Formula; Case; Theory; Remark; Result
H-terminated Si(001)-(2×1) apart from the reaction site, with one subsurface Ge atom directly below the reaction site; reaction Si2H6(g) → SiH3* + SiH3* (dissociative adsorption) at the two atoms of one dimer (bare Si and bare Si), in-plane supercell area 2.36 nm²; transition-state theory on rev-vdW-DF2//r²SCAN+rVV10; r2SCAN+rVV10 missed its lab check on barriers; "common logarithm of the rate constant in s⁻¹ for the adsorbed reactant to cross the barrier at 800 °C 10.2; common logarithm of the rate constant in s⁻¹ for the adsorbed reactant to cross the barrier at 1000 °C 10.6"
clean Si(001)-(2×1) under +3.0% biaxial strain; "reaction SiHCl3(g) → SiHCl2* + Cl* (dissociative adsorption; the two halves go to the two atoms of one dimer) at whichever two nearby dimer atoms give the lowest path (bare Si and bare Si), in-plane supercell area 2.51 nm²"; transition-state theory on rev-vdW-DF2//r²SCAN+rVV10; "r2SCAN+rVV10 missed its lab check on barriers; a barrierless path may exist"; "common logarithm of the rate constant in s⁻¹ for the adsorbed reactant to cross the barrier at 800 °C 11.3; common logarithm of the rate constant in s⁻¹ for the adsorbed reactant to cross the barrier at 1000 °C 11.4"
amorphous SiO2 surface bearing 4.1 OH groups per nm²; "reaction O-SiH2(NEt2)* → O-SiH3* + EtN=CHMe (β-hydride elimination; following O-H* + SiH2(NEt2)2 → O-SiH2(NEt2)* + HNEt2; the grafted Si is bonded to one O of the surface), in-plane supercell area 1.45 nm²"; transition-state theory on rev-vdW-DF2//r²SCAN+rVV10; "not checked against measurements; one patch of a glass that a learned potential made"; "log10 of the rate constant in s⁻¹ at 100 °C -20.8; log10 of the rate constant in s⁻¹ at 200 °C -13.7; log10 of the rate constant in s⁻¹ at 300 °C -9.1; log10 of the rate constant in s⁻¹ at 400 °C -5.8"